Simulation summary

Compound  Case  Theory  Remark  Al 2p3/2 binding energy shift relative to the substrate peak [eV]
clean α-Al2O3(0001) slab  surface Al atom (bonded to 3 O, and to N of the adsorbate; 0.5 Å above the adsorbate-free surface's top heavy atom) beside the adsorbed product of the step Hf(NEtMe)4 → Hf(NEtMe)3* + NEtMe*, adsorbed at a surface density of 0.73 × 10¹⁴ per cm²  HSE06 ΔSCF on r2SCAN+rVV10 geometries  its lab check passed, but had no case like this; the product may have lower forms  -1.57